{"compound": "H at the asymmetric 35.4° grain boundary (1 -4 1)/(-11 -4 5) (Σ27) in L12 Al3Sc", "system": "lowest-energy decoration found, 1.88 solute atoms per nm²", "method": "r²SCAN", "minimum H-Al distance [Å]": 1.75, "mean Voronoi volume V_Vor per H impurity atom [Å3]": 12.8}
{"compound": "AuAl₂", "space_group": "Fm-3m", "system": "interstitial H diffusion, highest-energy TS for 3D migration, H coordination: 2 Al + 2 Au", "method": "r²SCAN", "minimum H-Al distance [Å]": 1.74, "minimum H-Au distance [Å]": 2.12, "distance between the H atom and the closest Al site of the perfect lattice [Å]": 1.50, "site-to-site distance d for the H jump [Å]": 0.84}
{"compound": "Al", "space_group": "Fm-3m", "system": "interstitial H atom, other low-energy H position, CN = 6 (Al), 1.99 Å to the nearest regular Al lattice site", "method": "r²SCAN", "minimum H-Al distance [Å]": 2.03}
{"compound": "Ti₂AlN", "space_group": "P6₃/mmc", "system": "interstitial H diffusion, highest TS for 2D diffusion in the (001) plane, H coordination: 1 Al + 2 Ti", "method": "r²SCAN", "minimum H-Al distance [Å]": 1.67, "minimum H-Ti distance [Å]": 1.79, "distance between the H atom and the closest Al site of the perfect lattice [Å]": 1.48, "site-to-site distance d for the H jump [Å]": 1.77}